Computed values

a-InGaZnO (In:Ga:Zn = 2:1:1), In atom (bonded to 6 O; 2.56 Å from the defect) at interstitial H (charge +1; as a hydroxyl; nearest metals Zn at 2.5 Å, In at 2.6 Å, Zn at 2.7 Å, Ga at 2.9 Å and Zn at 2.9 Å) by r2SCAN meta-GGA (remark: such values missed their lab check, which had only other elements; a learned potential made the glass; includes a lasting rearrangement of the glass) -> QCC C_Q for In-115 188 MHz, η (EFG) 0.72
a-InGaZnO (In:Ga:Zn = 3:1:1), In atom (bonded to 5 O at 2.02 to 2.31 Å), undefected host, quenched structure no. 7 by HSE06 on r2SCAN geometries (remark: such values missed their lab check, which had only other elements; a learned potential made the glass) -> QCC C_Q for In-115 263 MHz
a-InGaZnO (In:Ga:Zn = 2:1:3), In atom (bonded to 6 O; 3.37 Å from the defect) at interstitial H (charge -1; as H on metal; nearest metals Zn at 1.6 Å, In at 1.9 Å, Zn at 2.4 Å, Zn at 2.5 Å and Ga at 2.9 Å) by r2SCAN meta-GGA (remark: such values missed their lab check, which had only other elements; a learned potential made the glass; usually not the lowest form at this charge; the sign means little, as η is near 1) -> QCC C_Q for In-115 169 MHz, η (EFG) 0.90
a-InGaZnO (In:Ga:Zn = 1:1:2), In atom (bonded to 6 O; 2.74 Å from the defect) at an O vacancy holding two H (charge +2; as one H on metal and a hydroxyl; the missing O was bonded to 1 Ga and 2 Zn; nearest metals Ga at 1.9 Å, Zn at 2.0 Å, Zn at 2.5 Å, Ga at 3.3 Å and Zn at 3.4 Å) by HSE06 on r2SCAN geometries (remark: such values missed their lab check, which had only other elements; a learned potential made the glass) -> QCC C_Q for In-115 221 MHz